compound  system  method  remark  result
reaction CH2N* → HCN* + H* on Ru/Si-terminated CsCl-type RuSi(110)  -  harmonic transition-state theory on r2SCAN+rVV10//rev-vdW-DF2  the same calculation in rev-vdW-DF2 missed its lab check on barriers  log10 of the rate constant of the forward reaction in s⁻¹ at 200 °C -1.9; log10 of the rate constant of the forward reaction in s⁻¹ at 300 °C 0.7; log10 of the rate constant of the forward reaction in s⁻¹ at 400 °C 2.6; log10 of the reverse rate constant in s⁻¹ at 300 °C, per site at unit coverages 8.1
interstitial Zn atom in a-SiC:H with 42% H  mean over the most stable site of each cell  DD-PBE0 on r2SCAN geometries  not checked against measurements; the glass is a bond-switching model; a charge between them is left out, as it didn't stay on the guest  (2+/0) defect level above the top of the valence band 0.80 eV
Mo(110) with an adatom  reaction Mo(CO)3* + CO(g) → Mo(CO)4* at the added Mo atom (originally bonded to 4 Mo), 1.75 nm² cell  RPBE//r2SCAN+rVV10  not checked against measurements; a state may be metastable; a structure isn't fully relaxed  ΔE of ligand uptake -1.16 eV
gaseous TiH3Cl  name: chlorotrihydridotitanium  binary-encounter-Bethe (BEB) theory on Hartree-Fock orbitals with an ωB97M-V threshold  not checked against measurements; Hartree-Fock's electronic state may differ from DFT's  peak electron-impact TICS 7.99 Å²; E(σ_max) for electron-impact ionization 70 eV
loss of one H atom from adsorbed CHCHCHCHCH to the Ir(111) surface, leaving CHCHCHCHC* and H*  -  harmonic transition-state theory on RPBE//rev-vdW-DF2  -  log10 of the rate constant of the forward reaction in s⁻¹ at 200 °C 10.3; log10 of the rate constant of the forward reaction in s⁻¹ at 300 °C 10.8; log10 of the rate constant of the forward reaction in s⁻¹ at 400 °C 11.1; log10 of the reverse rate constant in s⁻¹ at 300 °C, per site at unit coverages 7.5
gaseous ZnF(acac)⁻  doublet, anion of: (acetylacetonato)fluorozinc  ωB97X-D3(BJ)  -  Hirshfeld charge of the zinc atom 0.54 e; Hirshfeld charge of the fluorine atom -0.47 e; q_Hirshfeld(acac) -1.08 e; Hirshfeld Nα − Nβ for the Zn atom 0.01; Hirshfeld Nα − Nβ for the F atom 0.00; Hirshfeld spin population on the acetylacetonato ligand 0.99
amorphous Ga-Zn oxide (Ga:Zn = 1:1)  Zn atom (bonded to 4 O at 1.93 to 2.20 Å), defect-free, quenched sample 2  r2SCAN with semicore states  such values missed their lab check; a learned potential made the glass  ⁶⁷Zn quadrupole coupling constant (C_Q) 25.1 MHz
glassy Ga2O3  reaction Ga-O + H2O → Ga-OH + H-O of one molecule with one Ga-O bond, after reaction at one 1.93 Å bond chosen for a low-lying TS, a site with 4 O neighbors on the attacked Ga and 3 Ga on the leaving O, at 93° and 137° to the bond  r2SCAN+rVV10  a learned potential made the glass; other bonds change too; the molecule falls apart with no barrier  Bader charge on the attacked Ga atom 1.97 e; net Bader charge on the departing O -1.32 e; QTAIM charge of the molecule's O atom -1.32 e; net Bader charge on the transferring H 0.66 e